Crystal & Symmetry & System & Functional & Remark & Result & measured \\
\hline
triclinic BaBiBO$_{4}$ & P$\bar{1}$ & - & TM & - & theoretical largest gap near E$_{F}$ 3.111 eV; theoretical energy gap between occupied and unoccupied states 3.111 eV & - \\
Hf3ZrSSe7 & P3m1 & - & HSE06+D3(BJ) & - & theoretical largest gap near E$_{F}$ 1.010 eV; theoretical energy gap between occupied and unoccupied states 1.010 eV & - \\
cubic SnS$_{2}$ & Fd$\bar{3}$m & copper atom occupying a tin lattice site (Cu$_{Sn}$), doped with 25% copper & MS2 & - & theoretical largest gap near E$_{F}$ 0.630 eV; theoretical energy gap between occupied and unoccupied states 0.000 eV & SnS2 (P-3m1): band gap 2.2 eV (n-type) \\
tetragonal KH4F5 & I41/a, No. 88 & Rb atom occupying a K lattice site, 1 in every 4 substituted & r²SCAN+D3(BJ)-ATM+SOC & - & theoretical largest gap near E$_{F}$ 8.475 eV; theoretical energy gap between occupied and unoccupied states 8.475 eV & - \\
rhombohedral Sr$_{3}$Lu$_{4}$O$_{9}$ & R3 & erbium atom occupying a lutetium lattice site (Er$_{Lu}$) (site 1 of 4), 1 out of 8 & r²SCAN & doubtful & theoretical largest gap near E$_{F}$ 3.030 eV & - \\
Hg3Se2Cl2 & I213 & As substituting for Se, 1 in 8 & HSE & doubtful & theoretical largest gap near E$_{F}$ 1.161 eV & undoped Hg3Se2Cl2 (I213): band gap 3.2 eV \\
Er$_{2}$Sn$_{2}$O$_{7}$ pyrochlore & - & nitrogen atom occupying an oxygen lattice site (N$_{O}$) (next to 4 Er), 1 out of 28 & HSE & - & theoretical largest gap near E$_{F}$ 3.294 eV; theoretical energy gap between occupied and unoccupied states 0.000 eV; total spin moment per cell 25 Bohr magnetons; largest atomic spin magnetic moment 2.971 Bohr magnetons & - \\
hexagonal YAlCO & P6$_{3}$mc & - & rev-vdW-DF2 & - & theoretical largest gap near E$_{F}$ 1.353 eV; theoretical energy gap between occupied and unoccupied states 1.353 eV & - \\
tetragonal Zr$_{3}$GeO$_{8}$ & I$\bar{4}$2m & neutral germanium on the zirconium site (Ge$_{Zr}$) (4-fold site), periodic cell with 24 atoms & r²SCAN+D3(BJ) & - & theoretical largest gap near E$_{F}$ 4.402 eV; theoretical energy gap between occupied and unoccupied states 4.402 eV & - \\
monoclinic Zn$_{6}$Se$_{5}$Te & Cm & - & TASK & - & theoretical largest gap near E$_{F}$ 2.448 eV; theoretical energy gap between occupied and unoccupied states 2.448 eV & - \\
Cd3ZnSSe3 & Pm & neutral Se vacancy (site 1 of 3), 32-atom cell & HSE & - & theoretical largest gap near E$_{F}$ 2.083 eV; theoretical energy gap between occupied and unoccupied states 2.083 eV & - \\
kesterite Cu$_{2}$ZnSnS$_{4}$ & - & - & DSH & - & theoretical largest gap near E$_{F}$ 1.684 eV; theoretical energy gap between occupied and unoccupied states 1.684 eV & - \\
triclinic Sr$_{4}$Hf$_{3}$TiO$_{12}$ & P$\bar{1}$ & neutral strontium-site vacancy (V$_{Sr}$) (8-fold site), periodic cell with 40 atoms & HSE & doubtful: a hybrid seldom loses a moment, so this one has probably kept a false state from its start & theoretical largest gap near E$_{F}$ 2.975 eV; theoretical energy gap between occupied and unoccupied states 0.350 eV; total spin moment per cell 0.000 Bohr magnetons; largest atomic spin magnetic moment 0.567 Bohr magnetons & - \\
trigonal MgBeZnTe$_{3}$ & P3m1 & neutral tellurium-site vacancy (V$_{Te}$) (next to 3 Be and 1 Zn), periodic cell with 24 atoms & r²SCAN & - & theoretical largest gap near E$_{F}$ 1.567 eV; theoretical energy gap between occupied and unoccupied states 1.567 eV & - \\
monoclinic Mg$_{2}$AgInSe$_{4}$ & Cm & - & r²SCAN & - & theoretical largest gap near E$_{F}$ 0.592 eV; theoretical energy gap between occupied and unoccupied states 0.592 eV & - \\
K2PbSSe & P-1 & Sb substituting for Se, 1 in 6 & DFT-LDA & - & theoretical largest gap near E$_{F}$ 0.718 eV; theoretical energy gap between occupied and unoccupied states 0.000 eV & - \\